Simulation summary

crystal, space group, case, theory, remark, result
galena (PbS), Fm-3m, Pt on Pb's site, HSE06, a charge may not be stable; this method missed its lab check, q_max (stable charge states) 2 e
Al3InP4, "P-43m, no. 215", "fluorine at an interstitial site (F(i)), an ordered alloy", r2SCAN with HSE06 band edges, a lower state may be missing, q_max (stable charge states) 1 e; lowest stable charge state -1 e
Al8SbAs7, F-43m, "Sn on Sb's site, an ordered alloy", DD-RSH-CAM, a lower state may be missing; a further charge may be stable; this method missed its lab check, q_max (stable charge states) 1 e; lowest stable charge state -1 e
sphalerite (SZn), -, indium substitutional on zinc (In(Zn)), r2SCAN with HSE06 band edges, a further charge may be stable; this method missed its lab check, q_max (stable charge states) 1 e; lowest stable charge state 0.00 e